First-principles data

* pristine W(110), ordered monolayer of the phosphonic acid C12H27O3P (R-PO(OH)2 → RPO3* + H2, R = dodecyl): optB88-vdW on rev-vdW-DF2 geometries (remark: this kind of calculation missed its lab check) packing density with the lowest energy per molecule (out of 3.54, 4.04 and 4.72) 4.72 molecules/nm²
* bare m-HfO₂(001) surface, ordered monolayer of the sulfonic acid C4H10O3S (R-SO3H → RSO3* + H*, R = butyl, H* on a surface anion): optB88-vdW on rev-vdW-DF2 geometries (remark: this kind of calculation missed its lab check; at one density or more, includes a rearrangement of the surface) packing density with the lowest energy per molecule (out of 2.53 and 3.79) 2.53 molecules/nm²
* bare Mo(110), ordered monolayer of the carboxylic acid C12H24O3 (R-COOH → RCOO* + ½ H2, R = 11-hydroxyundecyl): rev-vdW-DF2 (remark: this kind of calculation missed its lab check; at one density or more, a carboxylate has bent over, and binds through its carbon too) packing density with the lowest energy per molecule (out of 3.58, 4.09 and 4.77) 3.58 molecules/nm²
* bare (111)-oriented Cu₂O surface, ordered monolayer of the alcohol C18H38O (R-OH → RO* + H*, R = octadecyl, H* on a surface anion): r²SCAN+rVV10 on rev-vdW-DF2 geometries (remark: this kind of calculation missed its lab check; a non-stoichiometric surface may be more stable; at one density or more, not every molecule is bonded to the surface; at one density or more, protons moved, so the layer isn't quite the equation's product; at one density or more, includes a rearrangement of the surface) packing density with the lowest energy per molecule (out of 3.23 and 4.84) 3.23 molecules/nm²
* pristine Cu(100), ordered monolayer of the phosphonic acid C8H19O3P (R-PO(OH)2 → RPO3H* + ½ H2, R = octyl): BEEF-vdW on rev-vdW-DF2 geometries (remark: this kind of calculation missed its lab check; at one density or more, a proton has passed between the heads, so the equation gives their average form) packing density with the lowest energy per molecule (out of 3.94, 4.51 and 5.26) 4.51 molecules/nm²
* bare m-WO₃(001) surface, ordered monolayer of the thiol C6H6S (R-SH → RS* + H*, R = phenyl, H* on a surface anion): optB88-vdW on rev-vdW-DF2 geometries (remark: this kind of calculation missed its lab check; at one density or more, protons moved, so the layer isn't quite the equation's product) packing density with the lowest energy per molecule (out of 1.84 and 3.69) 3.69 molecules/nm²
* α-Al₂O₃ (surface orientation (0001), no adsorbates), ordered monolayer of the carboxylic acid C13H23F3O2 (R-COOH → RCOO* + H*, R = 12,12,12-trifluorododecyl, H* on a surface anion): BEEF-vdW on rev-vdW-DF2 geometries (remark: this kind of calculation missed its lab check; at one density or more, includes a rearrangement of the surface; at one density or more, a surface atom has sunk, which raises the work function, and another form may be as low) packing density with the lowest energy per molecule (out of 2.56, 3.41 and 3.83) 3.41 molecules/nm²
* hydroxylated α-quartz SiO₂(0001) (9.7 geminal silanols/nm²), ordered monolayer of the silanetriol C6H8O3Si (O-H* + R-Si(OH)3 → O-Si(OH)2R* + H2O, R = phenyl): optB88-vdW on rev-vdW-DF2 geometries (remark: this kind of calculation missed its lab check; the silanes aren't cross-linked; at one density or more, includes a rearrangement of the surface) packing density with the lowest energy per molecule (out of 3.25 and 4.87) 4.87 molecules/nm²
* bare (100)-oriented TiN surface, ordered monolayer of the phosphonic acid C12H27O3P (R-PO(OH)2 → RPO3* + H2, R = dodecyl): BEEF-vdW on rev-vdW-DF2 geometries (remark: this kind of calculation missed its lab check) packing density with the lowest energy per molecule (out of 3.2, 3.74 and 4.48) 3.20 molecules/nm²
* clean anatase TiO₂(101) surface, ordered monolayer of the carboxylic acid C3H6O2 (R-COOH → RCOO* + H*, R = ethyl, H* on a surface anion): optB88-vdW on rev-vdW-DF2 geometries (remark: this kind of calculation missed its lab check; at one density or more, protons moved, so the layer isn't quite the equation's product) packing density with the lowest energy per molecule (out of 2.58, 3.45 and 5.17) 3.45 molecules/nm²
* bare m-ZrO₂(-111) surface, ordered monolayer of the thiol C10H5F17S (R-SH → RS* + H*, R = 1H,1H,2H,2H-perfluorodecyl, H* on a surface anion): rev-vdW-DF2 (remark: this kind of calculation missed its lab check; at one density or more, protons moved, so the layer isn't quite the equation's product) packing density with the lowest energy per molecule (out of 2.25 and 3.38) 2.25 molecules/nm²